Simulation summary

compound & system & functional & remark & projectile nearest-neighbour distance after 15.5 fs [Å] \\
\hline
monolayer WSe2 & one impact of a neutral 25 eV H atom, 0° incidence (along the surface normal), flight line 0.51 Å from Se at the top and 1.48 Å from W 1.7 Å beneath the top, slab temperature 0 K, depth = distance below the highest host atom, negative if above & r2SCAN molecular dynamics & the pseudopotentials make the closest collision's repulsion too low; one trajectory, not a mean & 3.40 \\